Simulation summary

A Ga atom (bonded to 5 O; to 4 O without the defect; 2.53 Å from the defect) at interstitial H (charge -1; as a hydroxyl; nearest metals Ga at 2.3 Å, Ga at 2.5 Å, Ga at 2.5 Å, Ga at 2.6 Å and Ga at 2.7 Å) in amorphous In-Ga-Zn oxide (In:Ga:Zn = 1:4:1) was studied in LAK on r2SCAN geometries (remark: such values missed their lab check; a learned potential made the glass; it may ionize in a larger cell; metals trap two of the electrons, and in HSE06 such forms are almost never as stable as charge +1), where its C_Q(⁷¹Ga) equals -31.5 MHz. Within HSE06 on r2SCAN geometries, a Ga atom (bonded to 5 O; 2.96 Å from the defect) at interstitial H (charge -1; as a hydroxyl; nearest metals Zn at 2.2 Å, Zn at 2.5 Å, Ga at 2.7 Å, Ga at 2.8 Å and Ga at 3.0 Å) in amorphous Ga-Zn oxide (Ga:Zn = 1:1) (remark: such values missed their lab check; a learned potential made the glass; metals trap two of the electrons) is found to have a C_Q(⁷¹Ga) of -20.4 MHz. Within LAK on r2SCAN geometries, a Ga atom (bonded to 4 O; 3.81 Å from the defect) at an O vacancy with two H 2.7 and 4.2 Å away (charge +2; as one H on metal and a hydroxyl; the missing O was bonded to 3 Ga; the metals nearest to the vacant site are Ga at 2.0 Å, Ga at 2.1 Å, Ga at 2.4 Å, Ga at 2.8 Å and Ga at 3.4 Å) in amorphous Ga-Zn mixed oxide with a molar Ga-to-Zn ratio of 5:1 (remark: such values missed their lab check; a learned potential made the glass) is found to have a C_Q(⁷¹Ga) of 6.2 MHz. Within HSE06 on r2SCAN geometries, a Ga atom (bonded to 4 O; 3.49 Å from the defect) at an O vacancy (charge +2; the missing O was bonded to 1 In, 1 Ga and 2 Zn; nearest metals Zn at 2.2 Å, Zn at 2.4 Å, Ga at 2.5 Å, In at 2.6 Å and Ga at 3.5 Å) in amorphous InGaZnO4 (remark: such values missed their lab check; a learned potential made the glass) is found to have a C_Q(⁷¹Ga) of -16.9 MHz. A Ga atom (bonded to 4 O; 3.91 Å from the defect) at an O vacancy (charge 0; the missing O was bonded to 3 Ga; nearest metals Ga at 1.9 Å, Ga at 2.2 Å, Ga at 2.4 Å, Ga at 2.6 Å and Ga at 3.9 Å) in amorphous In-Ga mixed oxide with a molar In-to-Ga ratio of 1:5 was studied in HSE06 on r2SCAN geometries (remark: such values missed their lab check; a learned potential made the glass), where its C_Q(⁷¹Ga) equals 23.6 MHz. Within LAK on r2SCAN geometries, a Ga atom (bonded to 4 O; 2.66 Å from the defect) at interstitial H (charge -1; as a hydroxyl; nearest metals Ga at 2.5 Å, Zn at 2.6 Å, Ga at 2.7 Å, Zn at 2.7 Å and Zn at 2.7 Å) in amorphous Ga-Zn oxide (Ga:Zn = 1:2) (remark: such values missed their lab check; a learned potential made the glass; metals trap two of the electrons, and in HSE06 such forms are almost never as stable as charge +1; the sign means little, as η is near 1) is found to have a C_Q(⁷¹Ga) of 13.3 MHz. A Ga atom (bonded to 5 O at 1.82 to 2.02 Å) in amorphous In-Ga mixed oxide with a molar In-to-Ga ratio of 3:1 (defect-free, melt-quenched sample 8) was studied in LAK on r2SCAN geometries (remark: such values missed their lab check; a learned potential made the glass; the sign means little, as η is near 1), where its C_Q(⁷¹Ga) equals 5.1 MHz. A Ga atom (bonded to 4 O; 3.35 Å from the defect) at an O vacancy (charge 0; the missing O was bonded to 2 In and 1 Ga; nearest metals In at 1.7 Å, In at 1.9 Å, Ga at 2.6 Å, Ga at 3.1 Å and Ga at 3.4 Å) in amorphous multicomponent oxide with In, Ga and Zn cations in a mole ratio of 3:2:1 was studied in HSE06 on r2SCAN geometries (remark: such values missed their lab check; a learned potential made the glass), where its C_Q(⁷¹Ga) equals -23.8 MHz.